diamond cubic Si, at 6 GPa by DFT (LDA) => theoretical smallest direct gap 2.550 eV; vs experimental value: Si (diamond, Fd-3m) at ambient pressure: smallest direct gap = 3.4 eV (approximate)
defect chalcopyrite HgGa2Te4 in I-4 by DFT-PBEsol => theoretical smallest direct gap 0.716 eV